First-principles data

At the r2SCAN+D3(BJ) level, Nb2GeSe2 [R-3m, no. 166] (-3.6% axial strain along [1-100] at fixed cross-section) (remark: doubtful: the average over energy may be far from the value at the Fermi level itself, and can even change the other way) shows a mean density of states in a window of roughly ±0.2 eV centred on EF of 0.533 states/eV per atom.
At the DFT-r2SCAN level, Ta [Pm-3n, no. 223] shows a mean density of states in a window of roughly ±0.2 eV centred on EF of 0.752 states/eV per atom.
According to MACE-MPA-0 (machine-learned potential), Ta3W2Mo4 [P-3m1, no. 164] has an average volume per atom of 16.5 Å^3/atom.
According to optB86b-vdW, Pb2CdSnS4 [R-3m, no. 166] (remark: doubtful: it includes the strain energy of another functional's geometry) has an E_form of -0.63 eV atom⁻¹.
According to DFT-HSE06, ordered In0.5Al1.5NAs [Cmm2, no. 35] (remark: doubtful: it includes the strain energy of another functional's geometry) has an E_form of -0.47 eV atom⁻¹.
At the DFT-PBEsol level, TiSiC2 [P6_3mc, no. 186] ([0001]–[11-20] shear strain: +1.2%) (remark: doubtful) shows a mean high-frequency relative permittivity of 15.13 and a directionally averaged long-wavelength refractive index of 3.890.
According to WC, ordered Mg0.5Cd0.25Zn0.25O [Pm, no. 6] (+0.8% uniaxial deformation along [100]) has a calculated energy gap of 1.39 eV.
At the MACE-MPA-0 (machine-learned potential) level, Rb2Ga2As2O [C2/m, no. 12] shows a polycrystalline shear modulus in the Voigt-Reuss-Hill approximation of 17.24 GPa, a polycrystalline Young's modulus (Hill) of 42.97 GPa, a ν_VRH of 0.246, an isotropic aggregate VP of 3.384 km s⁻¹, a polycrystalline shear wave velocity of 1.963 km s⁻¹ and a θD from elastic constants of 221.1 K.
According to PET-OMat-S (machine-learned potential), MnTiF6 [Fm-3m, no. 225] ((111) in-plane biaxial strain of -1%) has a strain energy per atom of 0.475 meV per atom and a half-trace of the in-plane stress tensor (compression negative) of -0.658 GPa.
According to DFT-r2SCAN, Ba4Pd [Pm-3m, no. 221] (using the Ba4Ni cell parameters) has a ν_VRH of 0.280, an isotropic aggregate VP of 2.605 km s⁻¹, a polycrystalline shear wave velocity of 1.440 km s⁻¹ and a θD from elastic constants of 129.0 K.
At the r2SCAN+D3(BJ) level, C7H4NiO2S7 [C2/c] (at 2 GPa) shows a calculated minimum direct band gap of 0.581 eV.
At the GLLB-SC level, PbS [P63mc] (+2% biaxial strain in the (0001) plane) shows a calculated minimum direct band gap of 0.974 eV. Measurements on unstrained PbS (rocksalt, Fm-3m) find a smallest direct gap of 0.41 eV (300 K, direct).